DFT results

* alpha-quartz SiO$_2$ in No. 154, C$_{Si}$-Li$_{i}$ complex, charge +1, atom: C with 4 O at 1.37 to 1.43 Å, part of the defect: DFT-r2SCAN net Bader charge on C in the ground state 2.29 e
* clean Ru(0001), C atom (bonded to F, and to 3 Ru of the surface) of intact adsorbed CF, adsorbed at an areal density of 0.99/nm²: r²SCAN on r²SCAN+rVV10 geometries C Bader charge (ground state) 0.16 e, q$_{Bader}$(C) with the core hole (hole charge included) -0.33 e, change in adsorbate Bader electron population from the ground state to the core-hole state (overestimates electron transfer) 1.22